[r2SCAN+rVV10] ZrTiCo2Sb2 in P-4m2: direction-averaged hole mass m_h (harmonic mean) = 1.112 m₀